r2SCAN run on LuAuIn in P-62m, No. 189, r2SCAN-relaxed structure finished: ballistic conductance per area (across the (0001) plane) = 0.499 ×10¹⁵ S/m², ballistic conductance per area (across the (10-10) plane) = 0.149 ×10¹⁵ S/m², ballistic conductance per area (across the (11-20) plane) = 0.144 ×10¹⁵ S/m², ballistic conductance per area (across the (10-11) plane) = 0.458 ×10¹⁵ S/m²
r2SCAN run on skutterudite LaRu4Sb12, r2SCAN-relaxed structure finished: ballistic conductance per area (across the (001) plane) = 0.196 ×10¹⁵ S/m², ballistic conductance per area (across the (110) plane) = 0.198 ×10¹⁵ S/m², ballistic conductance per area (across the (111) plane) = 0.202 ×10¹⁵ S/m²